r²SCAN run on C at the Σ9 symmetric tilt grain boundary with [1-10] tilt axis and (114) habit plane in fcc Ir, best interstitial site found, one segregated atom per 1.25 nm² of boundary plane (remark: this method missed its lab check) finished: energy change on moving the solute from an interstitial site in bulk Ir to the segregation site = -1.83 eV